First-principles data

Si in Fd-3m, interstitial Ge at the Lomer edge dislocation, Burgers vector 1/2⟨110⟩, line along ⟨110⟩, glide plane (001), core structure: 5/7 ring, one defect per 15.4 Å of line
functional: r²SCAN
remark: the crystal between the cell's cores is strongly sheared
distance from Ge to its nearest atom (in the bulk, charge +2): 2.49 Å
Löwdin charge of Ge (in the bulk, charge +2): 0.24 e